{"compound": "LiUFe₄P₄", "space_group": "Cmmm", "method": "r²SCAN", "density of states within about 0.4 eV of the Fermi level [states/eV per atom]": 0.670}
{"compound": "L12 NbIr₃", "system": "Ir-site Sb, 1 in 24", "method": "r2SCAN+SOC", "density of states within about 0.4 eV of the Fermi level [states/eV per atom]": 0.387}
{"compound": "MgInBi", "space_group": "Pnma", "system": "neutral Bi-on-In antisite, 24-atom cell", "method": "HSE06", "density of states within about 0.4 eV of the Fermi level [states/eV per atom]": 0.279}
{"compound": "Mg₈PdAu₂", "space_group": "Immm", "system": "Mg-site In (next to 2 Au, 8 Mg and 2 Pd), 1 in 32", "method": "PBEsol", "density of states within about 0.4 eV of the Fermi level [states/eV per atom]": 0.330}
{"compound": "CaAg₅", "space_group": "F-43m", "method": "r²SCAN", "density of states within about 0.4 eV of the Fermi level [states/eV per atom]": 0.376}
{"compound": "Zr₄TaNb₃N₈", "space_group": "Amm2", "method": "WC", "density of states within about 0.4 eV of the Fermi level [states/eV per atom]": 0.398}
{"compound": "MgZnRhO₄", "space_group": "Imma", "system": "Rh-site Fe, 1 in 4", "method": "r²SCAN", "density of states within about 0.4 eV of the Fermi level [states/eV per atom]": 0.260, "spin polarisation near the Fermi level [%]": -62.52, "net spin moment of the cell [μB]": 6.999, "largest spin moment on one atom [μB]": 3.349}
{"compound": "Fe6CrMo2Mn3", "space_group": "Immm", "method": "GAM", "remark": "doubtful", "density of states within about 0.4 eV of the Fermi level [states/eV per atom]": 0.950, "spin polarisation near the Fermi level [%]": 10.17, "largest spin moment on one atom [μB]": 2.843}